First-principles data

Calculations on W substituting for Al at the coincidence interface of Al3Sc(111) with two sheets of graphene (substitution on the most compressed Al site at one solute atom per 0.87 nm², 3:16 surface-cell supercell, twisted 30°, graphene strained by 1.8% and 1.8%) with r2SCAN+rVV10 (remark: not checked against measurements; an idealized interface, with no sites tried inside the graphene) yield a segregation energy from substitutional solution in the Al3Sc bulk (negative when the solute is bound) of 0.11 eV.